First-principles data

At the r²SCAN ΔSCF level, a pair made of hydrogen in an interstitial position and a fluorine substitutional on oxygen in β-Ga₂O₃ (space group C2/m) (charge 0, on the O site with 3 Ga at 1.84 to 1.94 Å, atom: O with 3 Ga at 1.84 to 1.87 Å, 2.3 Å from the defect) (remark: such values missed their lab check) shows a ΔE_B(O 1s) relative to the same site in the perfect lattice of -0.67 eV, an O 1s BE shift referenced to the mean over O sites in the pristine host of -0.55 eV, an initial-state term of ΔE_B(O 1s) (defective minus perfect crystal, same site) of -0.60 eV and a final-state contribution to the O 1s core-level shift relative to the same site in the perfect crystal of -0.07 eV.
At the HSE06 ΔSCF level, an O atom (bonded to 1 Zr at 1.94 Å and 1 Hf at 1.94 Å with an angle of 117°; 0.4 Å into the orthorhombic Hf0.5Zr0.5O2 from the interface) in a stack of layer of (100)-oriented o-Hf₀.₅Zr₀.₅O₂ with an amorphous SiO₂ underlayer (remark: atoms' shifts narrowly missed their lab check; one small model of the interface; the alloy is an ordered stand-in) shows an O 1s core-level shift relative to the mean binding energy inside orthorhombic Hf₀.₅Zr₀.₅O₂ of -0.77 eV.
According to PBEsol ΔSCF on r²SCAN geometries, Ga on Zn's site next to a vacancy of Zn in InGaZnO4 (space group P2/m) (Ga and Zn ordered in rows, charge -1, atom: O with 3 In at 2.09 to 2.10 Å, 2.0 Å from the defect) (remark: such values missed their lab check) has a ΔE_B(O 1s) relative to the same site in the perfect lattice of -1.12 eV and an O 1s BE shift referenced to the mean over O sites in the pristine host of -1.35 eV.
According to HSE06 ΔSCF, an O atom (bonded to 2 Al at 1.80 to 1.88 Å and 1 Zn at 1.90 Å; 2.8 Å from the defect's centre; 0.1 Å into the amorphous InGaZn4O7 from the interface) at C on O's site with added H (charge +4; spin moment 1 μB; 1.6 Å into the amorphous InGaZn4O7 from the interface) in a stack of amorphous Al2O3 on amorphous InGaZn4O7 (remark: atoms' shifts narrowly missed their lab check; one small model of the interface; the mean of any spin-split line; includes a wider rearrangement of the stack; a lower structure may be missing) has an O 1s CLS vs. mean BE inside defect-free a-InGaZn₄O₇ of 0.89 eV.
At the PBEsol ΔSCF on r²SCAN geometries level, a pair made of hydrogen in an interstitial position and a fluorine substitutional on oxygen in m-ZrO₂ (charge 0, on the O site with 3 Zr at 2.05 to 2.16 Å, atom: O with 4 Zr at 2.08 to 2.30 Å, 4.0 Å from the defect) (remark: such values missed their lab check) shows a ΔE_B(O 1s) relative to the same site in the perfect lattice of 0.23 eV and an O 1s BE shift referenced to the mean over O sites in the pristine host of 0.45 eV.
According to RPBE ΔSCF on r²SCAN+rVV10 geometries, an O atom (in C9H9O3Ru; bonded to C; O-C 1.15 Å) of the adsorbed product of the step Ru(dmbd)(CO)3 → C9H9O3Ru* + H* (Ru(dmbd)(CO)3 dissociates at a C-H bond of one of the diene's methyls; dmbd = 2,3-dimethylbutadiene) on pristine platinum (111) substrate (surface concentration Γ = 0.94 nm⁻²) (remark: not checked against measurements; the program warned about the relaxation's electronic state; the product may have lower forms; a charge-transfer final state, so the main line may lie higher) has a ΔBE(O 1s) vs. O bonded to C in Ru(dmbd)(CO)₃(g) (adsorbate-free surface work function added) of -0.77 eV.
According to HSE06 ΔSCF on r²SCAN geometries, an O atom (neighbours Ga at 1.88 Å (which has 4 O), Ga at 1.93 Å (4 O), In at 2.11 Å (6 O), In at 2.51 Å (6 O); 2.37 Å from the defect) at an O vacancy holding one H (charge -1; as H on metal; the missing O was bonded to 1 In and 2 Ga; nearest metals In at 1.6 Å, Ga at 1.7 Å, Ga at 2.0 Å, Zn at 3.4 Å and In at 3.8 Å) in amorphous 1:2:1 indium-gallium-zinc oxide (remark: not checked against measurements; a learned potential made the glass; metals trap two of the electrons, and in HSE06 such forms are almost never as stable as charge +1; without the cell's charged background, about 0.2 eV higher per unit of positive charge) has a core-electron binding energy shift ΔCEBE of O 1s from the O mean in the defect-free film of -0.48 eV.
At the HSE06 ΔSCF level, an O atom (bonded to 2 Si at 1.61 to 1.66 Å with an angle of 148°; 3.4 Å from the defect's centre; 1.3 Å into the amorphous SiO2 from the interface) at a Si dangling bond (backed by three Si, a model of the Pb1 centre) (charge -1; 0.9 Å into the Si from the interface) in a stack of atomistic model 2 of SiO₂ on the (001) surface of silicon (remark: atoms' shifts narrowly missed their lab check; one small model of the interface) shows a ΔBE (O 1s, same atom, with defect minus without) of -0.75 eV.
At the HSE06 ΔSCF level, an O atom (bonded to 2 Si at 1.63 to 1.65 Å with an angle of 131°; 3.0 Å from the defect's centre; 0.9 Å into the amorphous SiO2 from the interface at the Si face (0001) of 4H-SiC) at a regular C-C bond with added H (charge -1; 0.5 Å into the 4H-SiC from the interface at the Si face (0001) of 4H-SiC) in a stack of SiO2 on the polar faces of 4H-SiC (model 4) (remark: atoms' shifts narrowly missed their lab check; one small model of the interface; the named bond stays whole, and another breaks) shows a ΔBE (O 1s, same atom, with defect minus without) of -0.43 eV.
At the r²SCAN ΔSCF level, an O atom (neighbours Zn at 1.90 Å (which has 4 O), In at 2.05 Å (5 O), In at 2.08 Å (6 O)) in amorphous 3:1:2 indium-gallium-zinc oxide (quenched structure 7, no defects) (remark: not checked against measurements; a learned potential made the glass) shows a core-electron binding energy shift ΔCEBE of O 1s from the O mean in the defect-free film of -0.22 eV.
According to r²SCAN ΔSCF on HSE06 geometries, an O atom (bonded to 2 Si at 1.60 to 1.61 Å with an angle of 140°; 1.9 Å into the amorphous SiO2 from the SiO2/HfO2 interface nearest the channel's upper face) in a stack of HfO2/SiO2 on Si(001) (model 2) (remark: atoms' shifts narrowly missed their lab check; one small model of the interface) has a shift in oxygen 1s binding energy from the average for atoms inside the amorphous SiO₂ layer atop the channel of 0.17 eV.
According to LAK ΔSCF on r²SCAN geometries, an O atom (neighbours In at 2.04 Å (which has 5 O), In at 2.11 Å (6 O), In at 2.12 Å (6 O); 2.55 Å from the defect) at an O vacancy holding one H (charge -1; as H on metal; the missing O was bonded to 1 In and 2 Ga; nearest metals Ga at 1.7 Å, Ga at 1.9 Å, In at 2.0 Å, In at 3.2 Å and Ga at 3.2 Å) in a-In-Ga-O (cation ratio In:Ga = 3:1) (remark: not checked against measurements; a learned potential made the glass; it may ionize in a larger cell; metals trap two of the electrons, and in HSE06 such forms are almost never as stable as charge +1; without the cell's charged background, about 0.2 eV higher per unit of positive charge) has a core-electron binding energy shift ΔCEBE of O 1s from the O mean in the defect-free film of -0.30 eV.
At the PBEsol ΔSCF on r²SCAN geometries level, an O atom (bonded to 2 Hf at 2.00 to 2.06 Å and 1 Pt at 2.07 Å; 2.0 Å into the monoclinic HfO2(010) from the electrode's outer plane) in a stack of monoclinic HfO2(010) between Pt(111) electrodes (remark: atoms' shifts narrowly missed their lab check; one small model of the interface; the shift's zero is unsure by a few tenths of an eV) shows an O 1s core-electron binding energy shift (ΔCEBE), zeroed at the mean 3 to 5.5 Å from the metal in the monoclinic HfO₂(010) layer of -0.35 eV, an oxygen 1s chemical shift excluding final-state screening, referred to the average photoemission line in monoclinic-phase HfO₂(010) between 3 and 5.5 Å from the metal of 0.35 eV and a screening-induced part of the O 1s BE shift (total minus initial-state) relative to the mean line 3 to 5.5 Å from the metal in monoclinic HfO₂(010) of -0.70 eV.
According to r²SCAN ΔSCF, a titanium substitutional on silicon in sinoite (Si₂N₂O) (charge 0, atom: O with 1 Si at 1.62 Å and 1 Ti at 1.80 Å, 1.8 Å from the defect) (remark: such values missed their lab check) has an E_B(O 1s) − E_B(O 1s, perfect crystal) of -0.86 eV, an initial-state component of the oxygen 1s XPS chemical shift, referenced to the defect-free host of -0.18 eV and a final-state contribution to the O 1s core-level shift relative to the perfect crystal of -0.68 eV.
At the r²SCAN ΔSCF level, an O atom (neighbours Zn at 1.87 Å (which has 4 O), Zn at 1.89 Å (4 O), Zn at 2.01 Å (3 O), Zn at 2.16 Å (4 O); 2.58 Å from the defect) at an O vacancy holding one H (charge -1; as H on metal; the missing O was bonded to 2 Ga and 1 Zn; nearest metals Ga at 1.6 Å, Ga at 1.7 Å, Zn at 2.1 Å, Zn at 2.6 Å and Zn at 3.5 Å) in a-Ga-Zn-O (cation ratio Ga:Zn = 1:2) (remark: not checked against measurements; a learned potential made the glass; metals trap two of the electrons, and in HSE06 such forms are almost never as stable as charge +1; without the cell's charged background, about 0.2 eV higher per unit of positive charge) shows a core-electron binding energy shift ΔCEBE of O 1s from the O mean in the defect-free film of -0.45 eV.
According to LAK ΔSCF on r²SCAN geometries, an O atom (bonded to 1 B at 1.42 Å, 1 Ti at 2.06 Å and 1 Hf at 2.12 Å; bonded to the added B; 1.9 Å into the amorphous HfO2 from the electrode's outer plane) at interstitial B (2.4 Å into the amorphous HfO2 from the electrode's outer plane) in a stack of amorphous HfO₂ capacitor with TiN(001) electrodes and 5.2 excess O atoms per nm² (remark: atoms' shifts narrowly missed their lab check; one small model of the interface; the stack has a lower, rebuilt form; includes a wider rearrangement of the stack; the shift's zero is unsure by a few tenths of an eV) has a ΔE_B(O 1s) relative to the mean E_B 3 to 5.5 Å from the metal in amorphous HfO₂ without the defect of 1.76 eV.
At the PBEsol ΔSCF on r²SCAN geometries level, interstitial B in monoclinic HfO2 (space group P21/c) (charge +3, atom: O with 1 B at 1.43 Å and 3 Hf at 2.18 to 2.32 Å, 1.4 Å from the defect) (remark: such values missed their lab check) shows a ΔE_B(O 1s) relative to the same site in the perfect lattice of 2.15 eV and an O 1s BE shift referenced to the mean over O sites in the pristine host of 1.91 eV.
According to r²SCAN ΔSCF, a pair made of a gallium substitutional on silicon and an arsenic substitutional on silicon in quartz (SiO₂) (space group P3₂21) (charge 0, atom: O with 1 As at 1.65 Å and 1 Ga at 1.89 Å, 1.6 Å from the defect) (remark: such values missed their lab check) has an E_B(O 1s) − E_B(O 1s, perfect crystal) of 0.09 eV, an initial-state component of the oxygen 1s XPS chemical shift, referenced to the defect-free host of 0.92 eV and a final-state contribution to the O 1s core-level shift relative to the perfect crystal of -0.83 eV.
At the HSE06 ΔSCF on r²SCAN geometries level, an O atom (neighbours Ga at 1.89 Å (which has 4 O), Zn at 1.97 Å (3 O), Zn at 2.09 Å (5 O), In at 2.16 Å (5 O); 2.58 Å from the defect) at an O vacancy (charge +2; the missing O was bonded to 2 In and 2 Zn; nearest metals In at 2.2 Å, In at 2.3 Å, Zn at 2.4 Å, Zn at 2.8 Å and Zn at 3.0 Å) in amorphous 3:1:1 indium-gallium-zinc oxide (remark: not checked against measurements; a learned potential made the glass; without the cell's charged background, about 0.2 eV higher per unit of positive charge) shows a core-electron binding energy shift ΔCEBE of O 1s from the O mean in the defect-free film of 1.07 eV.
According to r²SCAN ΔSCF on HSE06 geometries, an O atom (bonded to 2 Hf at 2.03 to 2.07 Å and 1 La at 2.27 Å; bonded to the added La; 2.0 Å into the monoclinic HfO2 from the interface) at an O vacancy with 2 La in place of 2 Hf beside it (charge -2; 1.0 Å into the monoclinic HfO2 from the interface) in a stack of monoclinic HfO2(001) on amorphous SiO2 (remark: atoms' shifts narrowly missed their lab check; one small model of the interface; includes a wider rearrangement of the stack) has a ΔBE (O 1s, same atom, with defect minus without) of -0.67 eV.
At the r²SCAN ΔSCF level, an O atom (neighbours Ga at 1.82 Å (which has 4 O), In at 2.12 Å (6 O), Zn at 2.14 Å (5 O); 3.02 Å from the defect) at an O vacancy holding one H (charge +1; as H on metal; the missing O was bonded to 2 In and 1 Ga; nearest metals In at 2.1 Å, In at 2.1 Å, Ga at 2.8 Å, Zn at 3.7 Å and Ga at 3.9 Å) in amorphous 2:1:1 indium-gallium-zinc oxide (remark: not checked against measurements; a learned potential made the glass; includes a lasting rearrangement of the glass; without the cell's charged background, about 0.2 eV higher per unit of positive charge) shows a core-electron binding energy shift ΔCEBE of O 1s from the O mean in the defect-free film of -0.53 eV.
At the PBEsol ΔSCF on r²SCAN+rVV10 geometries level, an O atom (bonded to Mo, and to Ge of the surface) of intact adsorbed MoO2Cl2 on bare Ge(100), with buckled dimers (p(2×2)) (coverage 0.78 per nm²) (remark: not checked against measurements; less sure, as electrons probably drifted into a level that the hole pulls down) shows an O 1s binding energy shift relative to O bonded to Mo in gas-phase MoO₂Cl₂ of -2.75 eV.
According to PBEsol ΔSCF on r²SCAN+rVV10 geometries, an O atom (in C6H15O3Si; bonded to C and Si, and to Ir of the surface) of reacted Si(OEt)4 (split into C6H15O3Si (on Ir and O) and C2H5O (on Ir)) on (2×2) phase of fcc-site O on Ir(111) at 1/4 ML coverage (surface concentration Γ = 0.98 nm⁻²) (remark: not checked against measurements; other products may be lower) has a core-level O 1s binding-energy shift (relative to O bonded to C and Si in gaseous Si(OEt)4, after adding the adsorbate-free surface's work function) of 0.05 eV.
According to LAK ΔSCF on r²SCAN geometries, an O atom (of a hydroxyl; neighbours Ga at 1.89 Å (which has 5 O), Ga at 1.94 Å (3 O); H at 0.970 Å; 0.97 Å from the defect) at interstitial H (charge -1; as a hydroxyl; nearest metals Ga at 2.4 Å, Ga at 2.4 Å, Zn at 2.9 Å, Ga at 2.9 Å and Ga at 3.3 Å) in a-Ga-Zn-O (cation ratio Ga:Zn = 5:1) (remark: a learned potential made the glass; metals trap two of the electrons, and in HSE06 such forms are almost never as stable as charge +1; without the cell's charged background, about 0.2 eV higher per unit of positive charge) has a core-electron binding energy shift ΔCEBE of O 1s from the O mean in the defect-free film of 1.78 eV.
At the HSE06 ΔSCF on r²SCAN+rVV10 geometries level, an O atom (bonded to C, and to Al of the surface) of intact adsorbed hexafluoroacetylacetone (enol) on amorphous Al₂O₃ with 7.2 OH groups/nm² (surface concentration Γ = 0.90 nm⁻²) (remark: not checked against measurements; one small patch, and a learned potential made the glass; the surface is metastable, as it has a lower form) shows a core-level O 1s binding-energy shift (relative to O bonded to C in gaseous Hhfac) of -1.20 eV.
At the r²SCAN ΔSCF level, N on O's site next to interstitial H in anatase TiO2 (space group I41/amd) (charge 0, atom: O with 3 Ti at 1.89 to 2.01 Å, 3.0 Å from the defect) (remark: such values missed their lab check) shows an E_B(O 1s) − E_B(O 1s, perfect crystal) of 0.10 eV, an initial-state component of the oxygen 1s XPS chemical shift, referenced to the defect-free host of 0.08 eV and a final-state contribution to the O 1s core-level shift relative to the perfect crystal of 0.02 eV.
According to r²SCAN ΔSCF, an O atom (neighbours Ga at 1.81 Å (which has 4 O), Ga at 1.83 Å (4 O), In at 2.41 Å (5 O); 3.91 Å from the defect) at an O vacancy holding two H (charge 0; as two H on metals; the missing O was bonded to 2 In, 1 Ga and 1 Zn; nearest metals In at 1.8 Å, Ga at 2.1 Å, Zn at 2.4 Å, In at 2.4 Å and In at 3.4 Å) in amorphous 2:3:1 indium-gallium-zinc oxide (remark: not checked against measurements; a learned potential made the glass) has a core-electron binding energy shift ΔCEBE of O 1s from the O mean in the defect-free film of 0.05 eV.
At the r²SCAN ΔSCF level, an O atom (of a hydroxyl; neighbours Ga at 1.97 Å (which has 5 O), Ga at 2.03 Å (5 O); H at 0.976 Å; 0.98 Å from the defect) at interstitial H (charge +1; as a hydroxyl; nearest metals Ga at 2.5 Å, Ga at 2.5 Å, Ga at 2.7 Å, Ga at 2.7 Å and Ga at 2.8 Å) in amorphous 1:4:1 indium-gallium-zinc oxide (remark: a learned potential made the glass; without the cell's charged background, about 0.2 eV higher per unit of positive charge) shows a core-electron binding energy shift ΔCEBE of O 1s from the O mean in the defect-free film of 1.54 eV.
At the r²SCAN ΔSCF on HSE06 geometries level, an O atom (bonded to 3 Al at 1.76 to 1.93 Å; 5.7 Å into the amorphous Al2O3 from the interface) in a stack of Al₂O₃-covered, indium-terminated InP(001) (remark: atoms' shifts narrowly missed their lab check; one small model of the interface) shows an O 1s core-electron binding energy shift (ΔCEBE), with the a-Al₂O₃ interior average set to zero of -0.59 eV.
At the PBEsol ΔSCF on HSE06 geometries level, an O atom (bonded to 1 H at 0.96 Å, 1 Zn at 2.14 Å and 2 Hf at 2.15 to 2.76 Å; bonded to the added H; 1.0 Å into the amorphous HfO2 from the interface) at interstitial H (charge +1; 0.2 Å into the amorphous HfO2 from the interface) in a stack of amorphous In₃GaZn₂O₈ capped with amorphous HfO₂ (remark: atoms' shifts narrowly missed their lab check; one small model of the interface) shows a ΔBE (O 1s, same atom, with defect minus without) of 2.21 eV, an initial-state part of the defect-induced O 1s BE shift (same atom, with vs. without the defect) of 1.47 eV and a screening part of the defect-induced O 1s core-level shift (same atom, with vs. without the defect) of 0.74 eV.
According to PBEsol ΔSCF on r²SCAN geometries, an O atom (bonded to 1 Al at 1.81 Å and 3 W at 2.03 to 2.15 Å; 3.0 Å from the defect's centre; 1.1 Å outside the electrode's outer plane) at Cl on O's site (1.8 Å into the amorphous Al2O3 from the electrode's outer plane) in a stack of W(110)–amorphous Al₂O₃–W(110) junction with O added at an areal density of 6.2 nm⁻² (remark: atoms' shifts narrowly missed their lab check; one small model of the interface; the stack has a lower, rebuilt form; includes a wider rearrangement of the stack; atoms move off their sites; the shift's zero is unsure by a few tenths of an eV) has a ΔE_B(O 1s) relative to the mean E_B 3 to 5.5 Å from the metal in amorphous Al₂O₃ without the defect of -0.33 eV, an O 1s binding energy shift due to initial-state effects, taking as reference the mean line 3 to 5.5 Å from the metal in the defect-free amorphous Al₂O₃ layer of 1.11 eV and an O 1s final-state shift relative to the mean line of defect-free amorphous Al₂O₃ between 3 and 5.5 Å from the metal of -1.44 eV.
At the HSE06 ΔSCF on r²SCAN geometries level, an O atom (neighbours Ga at 1.87 Å (which has 4 O), Zn at 2.07 Å (4 O), Zn at 2.07 Å (4 O), In at 2.24 Å (5 O)) in amorphous 1:3:6 indium-gallium-zinc oxide (quenched structure 3, no defects) (remark: not checked against measurements; a learned potential made the glass) shows a core-electron binding energy shift ΔCEBE of O 1s from the O mean in the defect-free film of 0.13 eV.